Computed values

Crystal, Space group, System, Method, Remark, Result
amorphous Si3N4 with 4.3 NH2 and 4.3 NH per nm², -, "reaction RuO4 → RuO4* (in which the surface's Si-N bond parts) at a full inhibitor layer of pivalic acid (bound by tBuCOOH + NH2* → C5H9O2* + NH3; 3.4 per nm²), less one molecule per cell,, 1.16 nm² cell", optB88-vdW//r2SCAN+rVV10, "not checked against measurements; from a constrained structure, not a true saddle; its edge-sharing tetrahedra may be unusually reactive; one patch of a glass that a learned potential made; the slab has a lower form", "transition-state energy referenced to the reactants at infinite separation 5.72 eV; activation energy from the adsorbed state 6.54 eV; change in transition-state energy due to the inhibitor (inhibited − uninhibited, most favorable site on each) 5.53 eV"
InGaZnO4, P2/m, "vacancy of In, Ga and Zn ordered in rows, charge -2, spin 1/2, on the In site with 6 O at a mean 2.19 Å, about Cs symmetry, nucleus: In with 6 O at 2.13 to 2.23 Å, 5.07 Å from the atom with the most spin, mean of 2 alike", DD-PBE0 on HSE06 geometries, -, site spin magnetisation (Voronoi-cell integration) 0.000 electrons
diamond cubic Si, Fd-3m, "Au on Si's site next to interstitial F, charge 0, spin 1, about Cs symmetry, nucleus: Si with 4 Si at 2.34 to 2.36 Å, 3.74 Å from the atom with the most spin", DFT-HSE06, the ground state is unsure; the isotropic part lacks core polarization, isotropic HFCC of ²⁹Si -18.3 MHz; anisotropic ²⁹Si hyperfine constant b (A∥ = a + 2b) -2.68 MHz
product complex of the gas-phase ligand exchange MoO2Cl2 + Al(N(CH3)2)3 → MoO2(N(CH3)2)Cl + Al(N(CH3)2)2Cl, -, singlet, r2SCAN-D4//ωB97X-D3(BJ), not checked against measurements, "H(298 K) − ΣH(free reactants, 298 K) -225.1 kJ mol⁻¹"
amorphous SiO2 with 4.1 OH per nm², -, "etch step (*O)SiF3 + HF(g) → *OH + SiF4(g) (HF breaking the last Si-O back bond, with a neighbouring group of the surface as the proton's relay; once the site has reacted with 2 HF), at a site where one Si atom starts bonded to F at 1.56, F at 1.57, F at 1.57, O at 1.60 Å, 1.45 nm² cell", transition-state theory on ωB97M-V//r2SCAN+rVV10, "r2SCAN+rVV10 missed its lab check on barriers; a lower path may exist; one patch of a glass that a learned potential made; one site of one small amorphous model; the surface is metastable, as it has a lower form", "log10(rate/s⁻¹) per free site, from the gas at 1 Torr and 25 °C -3.7; log10(rate/s⁻¹) per free site, from the gas at 1 Torr and 250 °C -1.6; log10(rate/s⁻¹) per free site, from the gas at 1 Torr and 600 °C -0.4; log10 k_ads→TS (s⁻¹) at 25 °C, adsorbed state as reactant -2.8; log10 k_ads→TS (s⁻¹) at 250 °C, adsorbed state as reactant 3.3; log10 k_ads→TS (s⁻¹) at 600 °C, adsorbed state as reactant 6.4"
H-saturated Si(001)-(2×1) surface, -, "neutral Pb atom on Si's site, 2.36 nm² cell", r2SCAN+rVV10, "its k-points omit Γ, so the gap may be too wide", "highest occupied level of the slab (with Pb in the sixth atomic layer, relative to vacuum) -5.00 eV; lowest unoccupied level of the slab (with Pb in the sixth atomic layer, relative to vacuum) -3.66 eV; highest occupied level of the slab (with Pb in the ninth atomic layer, relative to vacuum) -5.00 eV; lowest unoccupied level of the slab (with Pb in the ninth atomic layer, relative to vacuum) -3.66 eV"
AlCuPt2, "P4/mmm, tetragonal", -, PBEsol + Boltzmann transport with electron-phonon scattering, the same calculation in r2SCAN missed its lab check, "ρa(295 K), phonon-limited 12.3 μΩ cm; electrical resistivity due to phonon scattering at 295 K, current along c 9.86 μΩ cm; 295 K lattice-scattering resistivity ρph (harmonic mean over the three principal axes) 11.4 μΩ cm; EMFP at 295 K (ρλ product / phonon-limited resistivity) 18.7 nm"
reaction 7/3 IrAl(s) + IrCl(CO)3(g) → Al2O3(s) + 1/3 AlCl3(s) + 10/3 Ir(s) + 3 C(s), -, -, RPBE//rev-vdW-DF2, "this method missed its lab check, putting depositions too far uphill", "reaction energy (electronic) -5.72 eV; free energy of reaction, ΔGr, at 200 °C and a partial pressure of 1 bar for each gas -4.05 eV; free energy of reaction, ΔGr, at 300 °C and a partial pressure of 1 bar for each gas -3.72 eV; free energy of reaction, ΔGr, at 400 °C and a partial pressure of 1 bar for each gas -3.39 eV"
gas-phase reaction LaCl3(CO) → LaCl3 + CO, -, -, a collision-limit estimate on ωB97M-V//PBE0-D3(BJ), not checked against measurements, log10 of an upper bound on the high-pressure rate constant in s⁻¹ at 200 °C 12.2; log10 of an upper bound on the high-pressure rate constant in s⁻¹ at 300 °C 13.1
Co(0001) (clean surface), -, "reaction Ru(EtCp)2 → Ru(EtCp)* + EtCp* (Ru(EtCp)2 = bis(ethylcyclopentadienyl)ruthenium) at a full inhibitor layer of 3-hexyne (bound by hexyne → C6H9* + ½ H2; 3.4 per nm²), 1.47 nm² cell, gas at 10 Pa", transition-state theory on optB88-vdW//r2SCAN+rVV10, "not checked against measurements; a surface atom is drawn up, over an unknown barrier; from a constrained structure, not a true saddle; with estimated vibrations", "common logarithm of the forward reaction rate coefficient (per second, from the adsorbed state) at 250 °C -41.1"
"polar o-phase ZrO2 (Pca2_1) doped with Sc on 6.25% of cation sites, with 1.56% of the O sites vacant for charge compensation and a further 1.56% vacant uncompensated", -, "stress-free, one quasi-random Zr30Sc2O62 cell, lowest unconstrained path found for polarization reversal in 32 formula units", r2SCAN+rVV10, not checked against measurements; a path that begins at a vacancy wasn't tried, ferroelectric switching barrier 34.7 meV per formula unit
gaseous NHF, -, name: fluorohydridonitrogen, B2GP-PLYP-D3(BJ)//ωB97X-D3(BJ), not checked against measurements, VIE 12.18 eV; EA_vert 0.41 eV; adiabatic electron affinity (optimised anion fragmented but still loosely held together) 1.34 eV; negative-ion vertical detachment energy (ion made up of loosely held fragments) 4.22 eV